Compound  Space group  Case  Theory  Remark  Result
wurtzite GaN co-doped with Li (2.08% of cation sites) and Hf (4.17% of cation sites)  -  unstressed, disorder represented by a single Ga45Hf2LiN48 quasirandom cell  r²SCAN+rVV10  -  mean Bader charge on Ga atoms 1.66 e; mean Bader charge on Hf atoms 2.34 e; mean Bader charge on Li atoms 0.87 e; mean Bader charge on N atoms -1.68 e
RuAl  Pm-3m  free-standing 2.95 nm thick (110) film, 14 atomic layers, with 7.9 F atoms/nm² adsorbed in an ordered layer on the top face  RPBE on rescaled r²SCAN geometries  functionals differ widely on its moments  maximum atomic magnetic moment 0.00 μB
amorphous SiO2 with 4.1 OH per nm²  -  reaction O-H* + Hf(MeCp)2Me(OMe) → O-Hf(MeCp)2Me* + MeOH (Hf(MeCp)2Me(OMe) = methoxo(methyl)bis(methylcyclopentadienyl)hafnium), 1.45 nm² cell  HSE06-D3(BJ)//r²SCAN+rVV10  r2SCAN+rVV10 missed its lab check on barriers; one patch of a glass that a learned potential made; the reference surface relaxed to a lower form; the slab has a lower form  energy barrier with respect to the adsorbed state 0.76 eV; transition-state energy relative to the separated reactants -0.94 eV
CH3I/TaSi2(10-12) (Si-terminated)  -  -  detailed balance with unit sticking on rev-vdW-DF2  this method missed its lab check on binding energies  log10 k_des (s⁻¹) at 200 °C 9.4; log10 k_des (s⁻¹) at 300 °C 10.4; log10 k_des (s⁻¹) at 400 °C 11.0